Simulation summary

When LuVS4 [I4_1/amd] (-1% uniaxial strain along [110]) is calculated with PBEsol, the atomic volume is 22.3 Å³/atom.